{"compound": "Pb3Te2Br2", "space_group": "P-1", "method": "r2SCAN", "theoretical energy gap [eV]": 1.45}
{"compound": "In3GaAl2As5P", "space_group": "Cm", "method": "PET-OMAD-S (machine-learned potential)", "speed of sound (longitudinal, polycrystalline) [km s⁻¹]": 4.570, "transverse sound velocity vt of the polycrystalline aggregate [km s⁻¹]": 2.495, "ΘD (elastic) [K]": 283.6}
{"compound": "Hf2TiSe3Te3", "space_group": "P3m1", "method": "rVV10", "remark": "doubtful", "DOS near EF (about ±0.4 eV) [states/eV per atom]": 0.317}
{"compound": "(10-11)-oriented Ca4Pd2Au surface", "space_group": "R-3m", "system": "12.7 Å film", "method": "WC", "DOS near EF (about ±0.2 eV) [states/eV per atom]": 0.522}
{"compound": "La6BiSb3Te2", "space_group": "P-1", "system": "neutral V_Te defect, 36-atom cell, from the pure elements", "method": "PBEsol", "formation enthalpy [eV]": 4.22}
{"compound": "LiLa2FeO6", "space_group": "R-3", "system": "Br substituting for Fe, 1 in 4", "method": "r2SCAN", "remark": "not the ground state; doubtful", "substitution energy [eV]": 7.09}
{"compound": "V3Cr5", "space_group": "P4/mmm", "method": "PBEsol", "DOS near EF (about ±0.4 eV) [states/eV per atom]": 0.705}
{"compound": "Au7AgIn6Sn2", "space_group": "Pmm2", "system": "Bi_Sn defect (next to 2 Ag and 5 Au), 1 in 4", "method": "LDA", "DOS near EF (about ±0.4 eV) [states/eV per atom]": 0.330}